A surface Si atom (bonded to 3 Si, and to C of the adsorbate; 0.3 Å below the adsorbate-free surface's top heavy atom; one of 2 alike) beside intact adsorbed aniline on Si(100)-p(2×2) (clean, buckled dimers) (coverage 0.85 per nm²) was studied in r2SCAN on r2SCAN+rVV10 geometries, where its Bader charge of Si (ground state) equals 0.53 e and its Bader charge of Si (with the core hole, counting its charge) equals -0.82 e.

Within r2SCAN on r2SCAN+rVV10 geometries, a surface Si atom (bonded to 3 O, and to F of the adsorbate; 2.3 Å below the adsorbate-free surface's top heavy atom) beside reacted F2 (split into CH3F (with CH3 from the slab, with no bond to the surface) and F (on Si)) on α-cristobalite SiO2(101) surface with 4.9 Si-CH3 groups per nm² (coverage 0.61 per nm²) (remark: other products may be lower) is found to have a Bader charge of Si (ground state) of 3.24 e and a Bader charge of Si (with the core hole, counting its charge) of 3.54 e.

A fluorine-on-carbon substitution in 4H-silicon carbide (space group P63mc) (4H polytype, charge +1, on the C site with 4 Si at 1.89 Å, atom: Si with 1 F at 1.80 Å and 3 C at 1.82 to 1.86 Å, 1.8 Å from the defect) was studied in DFT (r2SCAN), where its Bader charge of Si (ground state) equals 2.77 e and its change in the Bader charge of Si (from the perfect crystal) equals 0.04 e.

A surface Si atom (bonded to F and 3 N; 1.3 Å below the surface's top heavy atom; one of 9 alike) of β-Si3N4(0001) with 6.0 F and 6.0 NH per nm² was studied in r2SCAN on r2SCAN+rVV10 geometries, where its Bader charge of Si (ground state) equals 3.14 e and its Bader charge of Si (with the core hole, counting its charge) equals 3.22 e.

A surface Si atom (bonded to 4 Ni and Si, and to Cl of the adsorbate; 0.1 Å above the adsorbate-free surface's top heavy atom; one of 2 alike) beside reacted SOCl2 (split into OS (on Ni and Si) and 2 × Cl (on Si)) on bare NiSi(010), in the setting Pnma, whose b is the shortest axis (coverage 0.89 per nm²) was studied in r2SCAN on r2SCAN+rVV10 geometries (remark: the thin slab distorts; the surface is metastable, as it has a lower form; other products may be lower), where its Bader charge of Si (ground state) equals 0.90 e, its Bader charge of Si (with the core hole, counting its charge) equals 0.10 e and its range of the initial-state Si 2p3/2 shifts over the like atoms (highest less lowest) equals 0.07 eV.